Simulation summary

According to MACE-MPA-0 (machine-learned potential), Co<sub>2</sub>N(100) in Pnnm (t<sub>film</sub> = 8.4 Å) has a surface energy of 1.52 J/m².
At the GAM level, CoBaSi(100) in P4/nmm (t<sub>film</sub> = 7.8 Å) (remark: doubtful: it includes the strain energy of another functional's geometry) shows a surface energy of 0.78 J/m².
At the r2SCAN+rVV10 level, the (110) surface of LiMgN in F-43m (7.0 Å film) (remark: doubtful: it includes the strain energy of another functional's geometry) shows a surface energy of 1.63 J/m².
According to DFT (r2SCAN), NiSrO<sub>3</sub>(001) in Pnma (t<sub>film</sub> = 8.0 Å) has a surface energy of 0.98 J/m².
At the hybrid DFT (HSE06) level, L10 IrTa(110) (t<sub>film</sub> = 8.1 Å) (remark: doubtful: it includes the strain energy of another functional's geometry) shows a surface energy of 3.32 J/m².
At the hybrid DFT (HSE06) level, AlCu<sub>2</sub>Ca(10-10) in P6<sub>3</sub>/mmc (t<sub>film</sub> = 3.6 Å) (remark: doubtful: it includes the strain energy of another functional's geometry) shows a surface energy of 1.33 J/m².
According to PET-MAD-S 1.6 (machine-learned potential), ZnCu<sub>2</sub>Zr(110) in Fm-3m (t<sub>film</sub> = 8.7 Å) has a surface energy of 1.79 J/m².
According to MACE-MPA-0 (machine-learned potential), the (10-10) surface of Y3Pd2Sn3 in P-62m (19.6 Å film) has a surface energy of 1.22 J/m².
At the DFT (PBEsol) level, InNb<sub>4</sub>Te<sub>4</sub>Se<sub>4</sub>(001) in F-43m (t<sub>film</sub> = 16.5 Å) shows a surface energy of 0.27 J/m².
At the r2SCAN+rVV10 level, Pd<sub>2</sub>Nb(110) in I4/mmm (t<sub>film</sub> = 11.8 Å) shows a surface energy of 2.16 J/m².
At the DFT (PBEsol) level, Ni<sub>3</sub>Sb(100) in I4/mmm (t<sub>film</sub> = 9.2 Å) shows a surface energy of 1.97 J/m².
At the PET-MAD-S 1.6 (machine-learned potential) level, MgBa<sub>2</sub>B<sub>2</sub>S<sub>6</sub>(100) in C2/m (t<sub>film</sub> = 5.0 Å) shows a surface energy of 0.53 J/m².
At the hybrid DFT (HSE06) level, Ni<sub>2</sub>YSb<sub>2</sub>(100) in P4/nmm (t<sub>film</sub> = 8.7 Å) (remark: doubtful: it includes the strain energy of another functional's geometry) shows a surface energy of 0.85 J/m².
At the DFT (r2SCAN) level, TiMgLi<sub>2</sub>O<sub>4</sub>(100) in I-4m2 (t<sub>film</sub> = 10.1 Å) shows a surface energy of 0.86 J/m².
At the hybrid DFT (HSE06) level, the (110) surface of ScNbRuRh in F-43m (6.7 Å film) (remark: doubtful: it includes the strain energy of another functional's geometry) shows a surface energy of 1.88 J/m².
According to DFT (PBEsol), AlGaSc(010) in Pnma (t<sub>film</sub> = 8.1 Å) has a surface energy of 1.52 J/m².